Calculated properties

| formula | symmetry | system | method | result |
|---|---|---|---|---|
| chalcopyrite BeSnAs2 | I-42d | anion: As | r²SCAN+rVV10 | energy of hydrolysis to AsH3 -2.20 eV per H₂O |
| Hf5ScN6 | #12 | B_i defect | r²SCAN | change of the cell's net moment with one B atom added 0.00 μB |